DFT results

crystal & space group & case & theory & result & measured \\
\hline
BaCrF8Sr2 & P-1 & - & hybrid DFT (HSE06) & lattice parameter a 4.241 Å; b-axis length 5.831 Å; c-axis lattice parameter 8.238 Å & - \\
NbSe2 & P63/mmc & iridium dopant on a niobium site (site 2 of 2), sublattice concentration 1/12 & r²SCAN+D3(BJ) & lattice parameter a 3.453 Å; c-axis lattice parameter 25.10 Å; average nearest-neighbor distance at the 6-coordinate dopant site 2.545 Å; relative change in volume per atom -0.556 % & - \\
Cu2MnS4Zr & Fmm2 & - & DFT-PBEsol & lattice parameter a 7.629 Å; b-axis length 7.646 Å; c-axis lattice parameter 10.65 Å & - \\
AsCu5Pt6 & Immm & - & DFT (r2SCAN) & lattice parameter a 3.986 Å; b-axis length 7.005 Å; c-axis lattice parameter 11.82 Å & - \\
Gd3InO6 & R-3 & tin dopant on an indium site (site 2 of 2), sublattice concentration 1/4 & DFT-PBEsol & lattice parameter a 9.641 Å; c-axis lattice parameter 11.11 Å; average nearest-neighbor distance at the 6-coordinate dopant site 2.236 Å; relative change in volume per atom 0.559 % & - \\
scheelite-type GeHfO4 & - & iridium dopant on a hafnium site, sublattice concentration 1/10 & hybrid DFT (HSE06) & lattice parameter a 4.844 Å; c-axis lattice parameter 10.57 Å; average nearest-neighbor distance at the 8-coordinate dopant site 2.229 Å; relative change in volume per atom 0.217 % & - \\
Cu2GeHgSe2Te2 & C2 & cadmium dopant on a mercury site, sublattice concentration 1/4 & DFT (r2SCAN) & lattice parameter a 12.91 Å; b-axis length 5.994 Å; c-axis lattice parameter 5.980 Å; average nearest-neighbor distance at the 4-coordinate dopant site 2.754 Å; relative change in volume per atom -0.086 % & - \\
GeSb2SeTe3 & Pm & phosphorus dopant on a selenium site (3-fold site), sublattice concentration 1/4 & r²SCAN+rVV10 & lattice parameter a 7.199 Å; b-axis length 4.145 Å; c-axis lattice parameter 13.91 Å; average nearest-neighbor distance at the 3-coordinate dopant site 2.483 Å; relative change in volume per atom -2.435 % & - \\
AlB2 & P6/mmm & chromium dopant on an aluminum site, x_Cr = 12.5% & DFT-PBEsol & lattice parameter a 2.983 Å; c-axis lattice parameter 3.224 Å; average nearest-neighbor distance at the 12-coordinate dopant site 2.339 Å; relative change in volume per atom -2.108 % & - \\
Sr2PtPd3 & R-3m & - & DFT (r2SCAN) & lattice parameter a 5.554 Å; c-axis lattice parameter 13.55 Å & - \\
Cs2ScTlI6 & R-3 & - & DFT (r2SCAN) & lattice parameter a 8.972 Å; c-axis lattice parameter 20.44 Å & - \\
KCO2H & Cmcm & - & hybrid DFT (HSE06) & lattice parameter a 5.908 Å; b-axis length 6.880 Å; c-axis lattice parameter 7.048 Å; density 1.950 g/cm3; mean distance to the closest neighbouring atom 1.513 Å; minimum interatomic distance 1.107 Å & - \\
Al2Ca2O5 & Ima2 & titanium dopant on a calcium site, sublattice concentration 1/8 & hybrid DFT (HSE06) & lattice parameter a 14.22 Å; b-axis length 5.405 Å; c-axis lattice parameter 5.230 Å; average nearest-neighbor distance at the 7-coordinate dopant site 2.312 Å; relative change in volume per atom -0.995 % & - \\
hexagonal Si3Ti5 & - & yttrium dopant on a titanium site (8-fold site), sublattice concentration 1/20 & DFT (r2SCAN) & lattice parameter a 7.496 Å; c-axis lattice parameter 5.194 Å; average nearest-neighbor distance at the 8-coordinate dopant site 2.740 Å; relative change in volume per atom 3.036 % & - \\
TaMoS4 & Pmma & - & r²SCAN+D3(BJ) & lattice parameter a 12.20 Å; b-axis length 3.258 Å; c-axis lattice parameter 5.648 Å; density 5.992 g/cm3; mean distance to the closest neighbouring atom 2.422 Å; average interlayer distance d 6.102 Å & - \\
Al2GaInSb4 & Amm2 & germanium dopant on a gallium site (site 2 of 2), sublattice concentration 1/4 & DFT (r2SCAN) & lattice parameter a 4.451 Å; b-axis length 8.879 Å; c-axis lattice parameter 24.97 Å; average nearest-neighbor distance at the 4-coordinate dopant site 2.739 Å; relative change in volume per atom 0.720 % & - \\
Pt4S3Se5 & Cm & - & HSE06+D3 & lattice parameter a 12.12 Å; b-axis length 3.646 Å; c-axis lattice parameter 12.14 Å; density 8.851 g/cm3; mean distance to the closest neighbouring atom 2.431 Å; ∠(a, c) of the conventional cell 117.3 deg & - \\
D019 GeMn3 & - & - & DFT (r2SCAN) & lattice parameter a 5.443 Å; c-axis lattice parameter 4.382 Å & a = 5.36, c = 4.32 Å (hexagonal DO19) \\
In2S5Si & P1 & - & hybrid DFT (HSE06) & lattice parameter a 6.207 Å; b-axis length 6.412 Å; c-axis lattice parameter 6.427 Å; density 3.081 g/cm3; mean distance to the closest neighbouring atom 2.218 Å; average distance between Si and its 4 nearest neighbours 2.139 Å & - \\
AgAuF6 & P312 & sulfur dopant on a fluorine site, sublattice concentration 1/18 & hybrid DFT (HSE06) & lattice parameter a 5.521 Å; c-axis lattice parameter 5.156 Å; mean dopant–nearest-neighbour distance 2.303 Å; relative change in volume per atom 2.909 % & - \\
FrTe2V & C2/c & cesium dopant on a francium site, x_Cs = 12.5% & hybrid DFT (HSE06) & lattice parameter a 8.566 Å; b-axis length 13.87 Å; c-axis lattice parameter 6.348 Å; average nearest-neighbor distance at the 8-coordinate dopant site 4.101 Å; relative change in volume per atom -0.284 % & - \\
CaPd4Sn2 & I4/mcm & - & DFT (r2SCAN) & lattice parameter a 7.990 Å; c-axis lattice parameter 8.588 Å & - \\
ordered InTe0.5S0.5 & Pmn21 & - & DFT-PBEsol & lattice parameter a 4.194 Å; b-axis length 4.688 Å; c-axis lattice parameter 11.13 Å & - \\
ZrMo2O8 & C2/c & W substituting for Mo, 1 in 8 & DFT (r2SCAN) & lattice parameter a 11.51 Å; b-axis length 7.899 Å; c-axis lattice parameter 7.480 Å; average nearest-neighbor distance at the 5-coordinate dopant site 1.876 Å; relative change in volume per atom -0.070 % & - \\